SnSiGe2 (space group P3m1), B substituting for Si (site 2 of 3), 1 in 9 by PBE => unit cell dimension a 4.142 Å, cell length c 20.36 Å, mean distance between the dopant and its 4 nearest neighbours 2.219 Å, ΔV/V (per-atom volumes) -2.540 %
HfMoC (space group P31m), N substituting for C (site 1 of 2), 1 in 9 by PBEsol => unit cell dimension a 5.368 Å, cell length c 4.928 Å, mean distance between the dopant and its 6 nearest neighbours 2.159 Å, ΔV/V (per-atom volumes) -0.423 %
Si4C (space group I-4m2) by PBEsol => unit cell dimension a 3.506 Å, cell length c 25.43 Å, volumetric mass density 2.642 g cm⁻³, nearest-neighbor distance averaged over all atoms 2.117 Å, minimum nearest-neighbour distance 2.009 Å
cubic Laves phase HfW₂ by r2SCAN => unit cell dimension a 7.586 Å [observed: a = 7.556 Å (MgCu2 type)]
MnAl₆ (space group Cmcm), ruthenium replacing manganese (RuMn), 1 of 4 replaced by PBEsol => unit cell dimension a 7.488 Å, unit-cell parameter b 6.447 Å, cell length c 8.790 Å, mean distance between the dopant and its 10 nearest neighbours 2.583 Å, ΔV/V (per-atom volumes) 0.885 %
ScLuAl₂O₆ (space group P3̄m1) by r2SCAN => unit cell dimension a 3.292 Å, cell length c 11.52 Å
CdPbSSe (space group R3m) by PBEsol => unit cell dimension a 4.076 Å, cell length c 19.92 Å
strontium titanate (space group Pm), lead replacing strontium (PbSr), 1 of 6 replaced by PBE => unit cell dimension a 3.941 Å, unit-cell parameter b 3.930 Å, cell length c 4.016 Å, mean distance between the dopant and its 12 nearest neighbours 2.836 Å, ΔV/V (per-atom volumes) 0.982 %